Simulation summary

Task: estimate the DFT-r2SCAN result for MgPd4Zn3 in P4/mmm (remark: metallic, and in good metals electrons carry most of the heat).
Answer: bulk over shear modulus 2.55, longitudinal sound speed 4.82 km/s, transverse sound speed 2.45 km/s, mean sound speed 2.74 km/s, Debye temperature 337 K and minimum lattice thermal conductivity 0.92 W/(m K)